Calculated properties

A surface Si atom (bonded to 3 N, and to O of the adsorbate; 0.5 Å above the adsorbate-free surface's top heavy atom) beside intact adsorbed acetic acid on bare β-Si3N4 (10-10) surface (0.76 nm⁻² coverage) was studied in PBEsol ΔSCF on r²SCAN+rVV10 geometries (remark: its lab check passed, but had no case like this; at best metastable, as a reacted form is lower; a bond of the surface opens), where its Si 2p3/2 core-level binding energy (CLBE, from the surface's pre-adsorption vacuum level, aligned to one measured peak) equals 107.47 eV and its binding energy offset of the silicon 2p3/2 photoemission peak from the substrate's own peak equals 0.20 eV.